{"formula": "(HBr)(Br2)", "sg": "P-1", "xc": "r²SCAN+rVV10", "average volume per atom [Å³ per atom]": 26.3}
{"formula": "BaPdAuGa2", "sg": "P4/nmm", "xc": "r2SCAN meta-GGA", "mean atoms-in-molecules (AIM) basin volume for Ba [Å³]": 25.2, "mean atoms-in-molecules (AIM) basin volume for Pd [Å³]": 24.4, "mean atoms-in-molecules (AIM) basin volume for Au [Å³]": 25.2, "mean atoms-in-molecules (AIM) basin volume for Ga [Å³]": 17.7}
{"formula": "ThHf2N4", "sg": "Cmcm", "xc": "r2SCAN meta-GGA", "N 2p orbital occupancy per atom": 4.1, "band center ε_2p − E_F of occupied N states [eV]": -2.57}
{"formula": "Ta10Ge6B", "sg": "P-31m", "xc": "r2SCAN meta-GGA", "bare conduction-electron plasma energy E_p [eV]": 3.18, "lowest bulk plasmon energy [eV]": 20.82, "solar absorptance of an opaque sample [%]": 43, "T_vis of a 10 nm film [%]": 21, "hyperbolic bandwidth [eV]": 0.00, "interband ε_2 averaged over 800–2500 nm": 43}
{"formula": "Ba2GaBi3", "sg": "Pmm2", "xc": "r²SCAN+rVV10", "interband ε_2 averaged over 800–2500 nm": 20}
{"formula": "Eu3Os2O10", "sg": "C2/m", "xc": "r2SCAN meta-GGA", "density of states at the Fermi level with spin-orbit coupling [per eV per atom]": 0.78}
{"formula": "MgGa3Sn", "sg": "Pmmn", "xc": "r2SCAN meta-GGA", "real part of the dielectric function at 633 nm": -31, "imaginary part of the dielectric function at 633 nm": 33}
{"formula": "Rb2OsBr4Cl2", "sg": "C2/m", "xc": "r²SCAN+rVV10 shifted to the HSE06 gap", "refractive index in the long-wavelength limit": 2.01, "high-frequency dielectric constant": 4.05, "optical constant n at 589 nm": 2.18, "birefringence in the long-wavelength limit": 0.035, "double refraction for 589 nm light": 0.217, "optical absorption edge at 1 μm⁻¹ (direct transitions only) [eV]": 2.04}
{"formula": "SmCdTl", "sg": "P63/mmc", "xc": "r2SCAN meta-GGA", "plasma frequency ω_p [eV]": 3.00, "root-mean-square Fermi velocity [×10⁵ m/s]": 4.03, "interconnect figure of merit ρλ [×10⁻¹⁶ Ω m²]": 25.8, "plasma frequency along the direction where it is lowest [eV]": 2.93, "ω_p,max [eV]": 3.12, "ρ_0λ along the best axis [×10⁻¹⁶ Ω m²]": 20.0}
{"formula": "Tl5Nb2S4Cl9", "sg": "Immm", "xc": "r²SCAN+rVV10", "nearest-neighbour spacing d(S–S) [Å]": 2.01, "d_NN(Nb–S) [Å]": 2.50, "d_NN(Nb–Cl) [Å]": 2.53, "d_NN(Tl–Cl) [Å]": 3.09}
{"formula": "LaGaPoO6", "sg": "P-31c", "xc": "r2SCAN meta-GGA", "theoretical minimum vertical gap between the valence and conduction bands [eV]": 2.50, "theoretical SOC-corrected band gap [eV]": 2.42}
{"formula": "Ta4AlGeC2", "sg": "P-6m2", "xc": "r2SCAN meta-GGA", "remark": "metallic, and in good metals electrons carry most of the heat", "bulk modulus divided by modulus of rigidity": 1.96, "v_l [km s⁻¹]": 5.35, "v_t [km s⁻¹]": 2.95, "average sound velocity [km s⁻¹]": 3.29, "Debye temperature T_D [K]": 404, "minimum lattice contribution to the thermal conductivity [W/(m·K)]": 1.1}
{"formula": "SrCu6Sn6", "sg": "Immm", "xc": "r2SCAN meta-GGA", "enthalpy of formation [eV atom⁻¹]": -0.01}
{"formula": "K2CaCd2O4", "sg": "C2/m", "xc": "r2SCAN meta-GGA", "electron m* at 18° relative to the a–b plane normal [m₀]": 0.31, "effective electron mass at 18° to the a direction [m₀]": 0.72, "electron effective mass along b [m₀]": 0.82}
{"formula": "YPd4Ag", "sg": "F-43m", "xc": "r2SCAN meta-GGA", "colour parameter L*": 80, "redness (a*)": 0.00, "b*": -2, "chroma in the CIE L*a*b* colour space": 2}
{"formula": "Na3PdCr2Se6", "sg": "C2/m", "xc": "r2SCAN meta-GGA", "magnetization [T]": 0.23}